We ran r2SCAN meta-GGA on the Pb_In defect in Ni3In intermetallic in P63/mmc (1 in 6) and found that its substitutional energy is 0.9 eV.

When NaMg2AlSe2S2 in Fmm2 is calculated with HSE06 hybrid DFT, the hole effective mass (harmonic mean over directions) is 1.728 m_e and the NaMg2AlS4–NaMg2AlSe4 mixing energy (I-42m endmembers as reference) is 5.511 meV/atom.

We ran r2SCAN meta-GGA on LaYRuCu intermetallic in F-43m and found that its ΔEf is -0.2 eV atom⁻¹.

We ran r²SCAN-L on As substituting for Bi in BiInMn2O6 in R3 (1 in 4) and found that its total magnetization of the cell is 32 μB and its largest local spin magnetic moment μ_spin is 4.125 μB.

When a (001)-oriented Sn4OF6 surface in P212121 (8.0 Å film) is calculated with HSE06 hybrid DFT, the mean nearest-neighbour distance is 2.068 angstrom, the distance between the top and bottom atomic planes of the slab is 8.209 angstrom and the smallest interatomic separation is 1.997 angstrom.

When the Ru_Sn defect in LN-type ZnSnO3 (1 in 8) is calculated with r2SCAN meta-GGA, the lattice parameter a is 5.258 angstrom, the lattice constant c is 13.97 angstrom, the ⟨d⟩ from the doped site to its 6 NNs is 2.019 angstrom and the relative change in volume per atom is -0.812 %.

When neptunium boride (NpB2) in P6/mmm is calculated with r2SCAN meta-GGA, the electronic DOS in a window of about ±0.4 eV centered on the Fermi energy is 0.784 states/eV per atom and the largest local spin magnetic moment μ_spin is 2.936 μB.

When indium manganese zirconium sulfide (In2MnZr2S6) in C2/m is calculated with r²SCAN+rVV10 (remark: not the ground state), the largest local spin magnetic moment μ_spin is 4.434 μB.

When a 2D sheet of C2N2H5Cl in Cmc21 (2 layers) is calculated with rev-vdW-DF2 (remark: doubtful), the VBM depth below vacuum is 7.4 eV.

When the Sn_Ge defect in GeF2 in P212121 (25% Sn) is calculated with HSE06 hybrid DFT, the calculated widest DOS gap near the Fermi level EF is 4.736 eV and the calculated energy of the lowest unoccupied state relative to the highest occupied state is 4.736 eV.

We ran DFT (PBEsol) on the neutral Au_i defect in Ca2Au3Zn6 intermetallic in P31m (33-atom cell) and found that its electronic DOS in a window of about ±0.4 eV centered on the Fermi energy is 0.383 states/eV per atom.

When the (11-20) facet of lanthanum zinc platinum oxide (La2ZnPtO6) in R-3 (11.4 Å film) is calculated with vdW-DF3-opt1, the EA is 4.9 eV.